At the optB88-vdW level, the point defect Ga_Pb (next to 4 S and 2 Se) in PbSnSSe (#10) (site fraction 1/8) (remark: doubtful: it includes the strain energy of another functional's geometry) shows a substitution energy of 0.62 eV.
At the LDA level, the point defect P_Te in In4BiTe2 (#141) (site fraction 1/8) shows a substitution energy of 0.67 eV.
According to MS0, the point defect Sn_Pd in TiPd2 (#139) (site fraction 1/18) (remark: doubtful: it includes the strain energy of another functional's geometry) has a substitution energy of -0.71 eV.
According to rev-vdW-DF2, the point defect S_Se in Sb4SeTe5 (#160) (site fraction 1/4) has a substitution energy of -0.03 eV.